SnTaBa2O6 (#225); PW91 (remark: doubtful: it includes the strain energy of another functional's geometry); energy of mixing from BaSnO3 and BaTaO3 in the Pm-3m structure -5.692 meV/atom